hexagonal-diamond Ge (P6$_3$/mmc), shear strain of +4.5% between the [0001] and [11-20] directions / GGA-PBEsol / energy difference ΔE with respect to the unstrained lattice: 5.501 meV atom⁻¹ / shear stress σ$_s$: 1.701 GPa
B19 AuTi (Pmma), -3% (100) biaxial strain / PET-OMat-S (machine-learned potential) / energy difference ΔE with respect to the unstrained lattice: 23.48 meV atom⁻¹ / half-trace of the in-plane stress tensor (compression negative): -7.735 GPa
MgTe (F-43m), +2.4% biaxial strain in the (001) plane, other dimensions held / MACE-MPA-0+D3(BJ) (machine-learned potential) / energy difference ΔE with respect to the unstrained lattice: 10.08 meV atom⁻¹ / half-trace of the in-plane stress tensor (compression negative): 1.898 GPa
Ga2AlN3 (P3m1), +3% uniaxial strain along [0001], other dimensions held / rVV10 / energy difference ΔE with respect to the unstrained lattice: 11.54 meV atom⁻¹ / σ$_{uniaxial}$ (tensile > 0): 10.59 GPa
B$_3$P$_2$Sb (P3m1), -1.5% (0001) biaxial strain / GGA-PBEsol / energy difference ΔE with respect to the unstrained lattice: 7.148 meV atom⁻¹ / half-trace of the in-plane stress tensor (compression negative): -5.738 GPa
LaIBr2 (Cmc21), +2% uniaxial strain along [100] / r²SCAN+D3(BJ) / energy difference ΔE with respect to the unstrained lattice: 1.995 meV atom⁻¹ / σ$_{uniaxial}$ (tensile > 0): 0.916 GPa
tetragonal SrC2 (I4/mmm), -1.5% biaxial strain in the (001) plane / r2SCAN meta-GGA / energy difference ΔE with respect to the unstrained lattice: 3.501 meV atom⁻¹ / half-trace of the in-plane stress tensor (compression negative): -1.948 GPa
hcp Au (P6$_3$/mmc), uniaxial strain ε = +0.5% along [11-20] / r²SCAN+D3(BJ) (remark: doubtful: the k-mesh, or the interpolation on it, may be too coarse) / energy difference ΔE with respect to the unstrained lattice: 0.220 meV atom⁻¹ / σ$_{uniaxial}$ (tensile > 0): 0.760 GPa
hexagonal BMg$_3$N$_3$, uniaxial strain ε = -1.5% along [1-100] / GGA-PBEsol / energy difference ΔE with respect to the unstrained lattice: 0.884 meV atom⁻¹ / σ$_{uniaxial}$ (tensile > 0): -1.477 GPa
Pb$_3$Se$_2$Sn$_3$Te$_4$ (C2/m), +3% (010) biaxial strain / SevenNet-0 (machine-learned potential) / energy difference ΔE with respect to the unstrained lattice: 11.44 meV atom⁻¹ / half-trace of the in-plane stress tensor (compression negative): 1.857 GPa
L12 Pd$_3$V, +0.8% (111) biaxial strain / SevenNet-0 (machine-learned potential) (remark: not the ground state) / energy difference ΔE with respect to the unstrained lattice: 1.669 meV atom⁻¹ / half-trace of the in-plane stress tensor (compression negative): 2.203 GPa
ordered Mg$_{0.75}$Cd$_{0.25}$S (P-43m), uniaxial strain ε = -2.25% along [001] / r2SCAN meta-GGA / energy difference ΔE with respect to the unstrained lattice: 1.112 meV atom⁻¹ / σ$_{uniaxial}$ (tensile > 0): -0.630 GPa